First-principles data

Calculations on a pair made of a Ge-on-Al substitution and a Mg-on-Al substitution in alpha-alumina (#167) (q = 0) with DFT (r2SCAN) yield an O Bader charge averaged over 3 atoms located 1.5 Å from the center of the defect of -1.55 e, a q_Bader(O) at 2.8 Å from the defect centre (mean of 3 atoms, lower-valued of 2 distinct sets there) of -1.66 e, a 3-atom average QTAIM charge for the higher-valued of 2 kinds of O site 2.8 Å from the defect centre of -1.55 e, an Al Bader charge averaged over 3 atoms located 2.8 Å from the center of the defect of 2.52 e and an Al Bader charge averaged over 2 atoms located 2.9 Å from the center of the defect of 2.52 e.
Calculations on the aqueous conversion of [Hf(C9H6NO)(OH)5]²⁻ (pentagonal bipyramidal, singlet, ligand bound by 1 phenolic O and 1 ring N) to [Hf(C9H6NO)(OH)5]²⁻ (octahedral, singlet, ligand bound by 1 phenolic O) (ligand, in any protonation state: 8-hydroxyquinolinate) with PBE0-D3(BJ)/SMD//B3LYP-D4 with no outer waters (remark: not checked against measurements) yield a Gibbs energy change under standard-state conditions at 25 °C of -5.6 kJ mol⁻¹.
With harmonic transition-state theory on optB88-vdW//rev-vdW-DF2, we obtain for the reaction MoH2(EtCp)2* → MoH2(cyclo[C(CH2CH2)CHCHCHCH])(EtCp)* + H* on Mo(110) precovered with 9.1 NH per nm² (1.75 nm² cell) (remark: the same calculation in rev-vdW-DF2 missed its lab check on clean surfaces' barriers; the layer has a lower arrangement that the search missed; the program warned about an electronic state; the layer rearranges into a higher form than its reference, and a lower one may exist; may be too fast, as any rise to the separated fragments isn't counted) a log10 of the reactive uptake coefficient at 300 °C, excluding site blocking by the layer of 0.0.
Calculations on INT1 for F⁻-mediated Si–O bond cleavage in SiF3–OSiH3 (SiO2 cluster model) in water (1 further explicit water, etchant at 1 mol/L, associative path; at this point: adduct) with ωB97M-V/SMD//B3LYP-D4 yield a Si-O Wiberg bond order (bond to the leaving group) of 0.68, an IAO atomic charge at the Si centre of 2.01 e and an IAO charge on the leaving O of -1.03 e.
Calculations on Zn substituting for Rh at the Σ5 (310)[001] symmetric tilt grain boundary in CsCl-type RhAl (one solute atom per 0.84 nm²) with DFT (PBEsol) (remark: not checked against measurements) yield a ΔW_sep per solute atom (Rice-Wang), solute at the most stable site of either fracture surface, negative for embrittlement of -1.70 eV.
Calculations on AlH2(Me-amd) adsorbed on Al-terminated NiAl(100) (Me-amd: N,N'-dimethylacetamidinate) with RPBE//rev-vdW-DF2 (remark: the same calculation in rev-vdW-DF2 missed its lab check on binding energies) yield a harmonic-oscillator adsorption free energy at 10 Pa, 200 °C of -0.32 eV, a harmonic-oscillator adsorption free energy at 10 Pa, 300 °C of 0.03 eV and a harmonic-oscillator adsorption free energy at 10 Pa, 400 °C of 0.37 eV.
With DFT (r2SCAN), we obtain for an In atom (bonded to 6 O; 3.92 Å from the defect) at an O vacancy (charge +2; the missing O was bonded to 2 In and 1 Ga; nearest metals Ga at 2.3 Å, In at 2.5 Å, In at 2.5 Å, Ga at 2.6 Å and In at 2.9 Å) in amorphous In-Ga-O with In:Ga = 3:1 (remark: not checked against measurements; a learned potential made the glass; without the cell's charged background, about 0.2 eV higher per unit of positive charge; with the core hole its sign may differ) an initial-state ΔBE(In 1s) vs. the In mean in the defect-free film of -0.48 eV and an initial-state contribution to the In 1s binding energy shift, referenced to the same atom with no defect present of 0.17 eV.
Calculations on a pair made of an In-on-Sn substitution and an In-on-Sn substitution in cassiterite (tin dioxide) (charge +1, spin 3/2, about C1 symmetry, nucleus: Sn with 6 O at 2.00 to 2.13 Å, 2.13 Å from the atom with the most spin) with PBEsol on HSE06 geometries (remark: a lower, rearranged state exists; a state with opposed spins is lower; the ground state is unsure; not a gapped ground state in this method; the isotropic part lacks core polarization) yield a ¹¹⁹Sn isotropic hyperfine parameter of 67.0 MHz and an axial component b of the tin-119 hyperfine tensor (A∥ = A_iso + 2b) of 1.67 MHz.